Task: estimate the r2SCAN result for a neutral Ga vacancy in Zr4AuGaN2 (space group P-6m2) (32-atom cell).
Answer: mean outward NN displacement Δr around the defect -0.016 angstrom and maximum host-atom displacement 0.066 angstrom

Q: What does r2SCAN give for a neutral Ba vacancy (next to 2 Ag and 1 Rh) in Ba8RhPtAg2 (space group P2/m) (24-atom cell)?
A: The mean outward NN displacement Δr around the defect is -0.585 angstrom and the maximum host-atom displacement is 1.077 angstrom.

Task: estimate the r2SCAN result for a neutral vacancy on the Nb sublattice (V(Nb)) (8-fold site) in Nb2Te3 (space group P21/m) (30-atom cell).
Answer: mean outward NN displacement Δr around the defect -0.020 angstrom and maximum host-atom displacement 0.319 angstrom

Task: estimate the r2SCAN result for a neutral vacancy on the Ta sublattice (V(Ta)) (next to 5 Si, 4 Ta and 6 Ti) in Si6Ta5Ti5 (space group Amm2) (32-atom cell).
Answer: mean outward NN displacement Δr around the defect 0.016 angstrom and maximum host-atom displacement 0.225 angstrom

Task: estimate the r2SCAN result for a neutral vacancy on the Zr sublattice (V(Zr)) (site 1 of 3) in S3Zr2 (space group P-31c) (40-atom cell).
Answer: mean outward NN displacement Δr around the defect 0.043 angstrom and maximum host-atom displacement 0.112 angstrom

Q: What does r2SCAN give for a neutral Sc vacancy in YScHf2P4 (space group P2/m) (32-atom cell)?
A: The mean outward NN displacement Δr around the defect is 0.025 angstrom and the maximum host-atom displacement is 0.043 angstrom.

Task: estimate the r2SCAN result for a neutral vacancy on the O sublattice (V(O)) (2-fold site) in AgO3Ru (space group Pmmm) (30-atom cell).
Answer: mean outward NN displacement Δr around the defect 0.113 angstrom and maximum host-atom displacement 0.113 angstrom

Q: What does r2SCAN give for a neutral As-on-Te antisite defect (As(Te)) in As3PSc8Te3 (space group R-3m) (30-atom cell)?
A: The mean outward NN displacement Δr around the defect is -0.176 angstrom and the maximum host-atom displacement is 0.203 angstrom.

Task: estimate the r2SCAN result for a neutral O vacancy (site 1 of 5) in Cd5B3O9F (space group Cm) (36-atom cell).
Answer: mean outward NN displacement Δr around the defect -0.125 angstrom and maximum host-atom displacement 0.746 angstrom

Q: What does r2SCAN give for a neutral Mg-on-Cu antisite defect (Mg(Cu)) in haydeeite (Cl2Cu3H6MgO6) (36-atom cell)?
A: The mean outward NN displacement Δr around the defect is 0.056 angstrom and the maximum host-atom displacement is 0.180 angstrom.

Q: What does r2SCAN give for a neutral vacancy on the Sn sublattice (V(Sn)) (site 1 of 2) in Bi2CaSn2 (space group Cmcm) (30-atom cell)?
A: The mean outward NN displacement Δr around the defect is -0.098 angstrom and the maximum host-atom displacement is 0.550 angstrom.

Q: What does r2SCAN give for a neutral vacancy on the Sn sublattice (V(Sn)) (site 6 of 6) in Ge5SiSn6 (space group P3m1) (36-atom cell)?
A: The mean outward NN displacement Δr around the defect is -0.557 angstrom and the maximum host-atom displacement is 0.616 angstrom.

Q: What does r2SCAN give for a neutral vacancy on the Rh sublattice (V(Rh)) in Au3Hf2Rh (space group P4mm) (24-atom cell)?
A: The mean outward NN displacement Δr around the defect is -0.040 angstrom and the maximum host-atom displacement is 0.158 angstrom.

Q: What does r2SCAN+D3(BJ) give for a neutral vacancy on the Pt sublattice (V(Pt)) (site 1 of 5) in ordered PtSe1.4Te0.6 (space group P3m1) (45-atom cell)?
A: The mean outward NN displacement Δr around the defect is 0.025 angstrom and the maximum host-atom displacement is 0.171 angstrom.

Task: estimate the r2SCAN result for a neutral vacancy on the Pt sublattice (V(Pt)) (site 2 of 3) in BaPt3 (space group C2/m) (36-atom cell).
Answer: mean outward NN displacement Δr around the defect -0.003 angstrom and maximum host-atom displacement 0.126 angstrom

Q: What does r2SCAN give for a neutral Ga-on-P antisite (site 2 of 5) in Ga5AlP5Sb (space group Pmm2) (24-atom cell)?
A: The mean outward NN displacement Δr around the defect is 0.066 angstrom and the maximum host-atom displacement is 0.072 angstrom.